Computed values

C<sub>11</sub>H<sub>17</sub>NO<sub>3</sub> [P1], +0.75% uniaxial strain along [001] | HSE06+D3(BJ) | calculated band gap: 5.66 eV
BiO<sub>6</sub>SbSr<sub>2</sub> [R-3] | PBEsol | average electron effective mass: 0.48 mₑ
Ag<sub>12</sub>Al<sub>5</sub>Ga [P-62m] | MACE-MPA-0 (machine-learned potential) | formation enthalpy: -0.07 eV atom⁻¹
Ni<sub>4</sub>SbSn [P4mm] | r2SCAN | mean atomic volume: 14.2 Å3/atom